First-principles data

| compound | space group | case | functional | remark | result | observed |
|---|---|---|---|---|---|---|
| ordered Ga0.5Al0.5Te2 | Cm | - | HSE06+D3 | - | calculated band gap 0.15 eV | - |
| SO3ClF | P21 | - | r²SCAN+D4 | - | volume 17.2 Å³/atom | - |
| LaBi3As4 | Pm-3m | - | r²SCAN+rVV10 | - | magnetic moment 0.00 μB/atom | - |
| ordered Ba0.8Ca0.2O | I4 | - | r²SCAN+rVV10 | - | volume 19.6 Å³/atom | - |
| MoSb2O6 | Fmm2 | - | DFT-HSE06 | - | calculated band gap 3.18 eV | - |
| LuAg2ScO4 | P2/m | - | r²SCAN, of the electrons alone, at long wavelengths | - | refractive index 2.266; birefringence 0.077 | - |
| rubidium tribromide | R-3m | - | HSE06, on the structure from r²SCAN+rVV10 | - | electronic permittivity in HSE06 3.72 | - |
| Ti3H4Se8 | P-1 | element: Se | DFT-r2SCAN | - | mean screening shift of Se 3d5/2 0.51 eV | - |
| BeP2O4F4 | C2 | - | PBE0 | - | calculated band gap 8.83 eV | - |
| GaSeBr | Pnma | - | a calculation of effective masses (r²SCAN on HSE06+D3's structure, without spin-orbit coupling) | - | hole mass in the lightest direction 0.64 mₑ; hole mass in the heaviest direction 20.76 mₑ; holes' distance to the next band at their edge 0.01 eV; electrons' least distance to the next band, among the states near their edge 0.42 eV; holes' least distance to the next band, among the states near their edge 0.00 eV | - |
| CaPtB | P-6m2 | - | r²SCAN, for the best-conducting or the mean polarisation | above a zero of ε1 at 3.93 eV that is too damped to count | energy of the lowest plasmon for the best-conducting or the mean polarisation 8.10 eV | - |
| Li2SrGe2 | I4/mmm | - | isotropic Eliashberg theory in r²SCAN | - | superconducting temperature by isotropic Eliashberg theory in r2SCAN 0.0 K | - |
| HfVGe | I4/mmm | - | DFT-r2SCAN | - | largest atomic moment 1.13 μB; magnetisation 0.00 T; size of the spin polarisation at Fermi level 0.0 %; lead of parallel spins over the best other order -33 meV per magnetic atom | - |
| BaGaH | R-3m | - | DFT-PBEsol | - | resistivity at 300 K of a square wire 8 nm wide 77.5 μΩ cm | - |
| NaYCl4 | P2/c | - | DFT-HSE06 | - | calculated least direct gap 6.13 eV | - |
| ThZnAsN | R-3m | - | DFT-r2SCAN | - | magnetic moment 0.00 μB/atom | - |
| CuInAl4S8 | R3m | - | r²SCAN+rVV10 | - | volume 18.3 Å³/atom | - |
| RbNaHfO3 | Cmcm | - | DFT-r2SCAN | - | magnetic moment 0.00 μB/atom | - |
| δ-lithium aluminate | - | - | DFT-r2SCAN | - | static dielectric constant 14.5 | - |
| Nb3Re | Immm | - | DFT-r2SCAN | - | formation energy -0.23 eV/atom | - |
| Li2Hf(CN2)3 | R-3c | - | DFT-r2SCAN | - | highest vibration at Γ, without the longitudinal shift 2288 cm⁻¹; strongest Raman line between 120 and 400 cm⁻¹ 283 cm⁻¹; scattering efficiency of the strongest Raman line between 120 and 400 cm⁻¹ 511.5 10⁻⁹ per cm and steradian; scattering efficiency of all the Raman lines between 120 and 400 cm⁻¹, longitudinal ones aside 926.8 10⁻⁹ per cm and steradian; share of the strongest Raman line between 120 and 400 cm⁻¹ in the spectrum's area 30 % | - |
| HgPdCl6 | P-31c | - | DFT-HSE06 | - | calculated least direct gap 1.81 eV | - |
| YCd2Sn | P4/mmm | - | DFT-r2SCAN | - | resistivity at 300 K of a square wire 8 nm wide in r2SCAN 29.2 μΩ cm | - |
| KBiTi2O6 | C2/m | - | DFT-HSE06 | - | calculated band gap 3.35 eV | K0.5Bi0.5TiO3 (alloy, P4mm): optical gap = 3.01 eV (ceramic, direct, UV-visible) |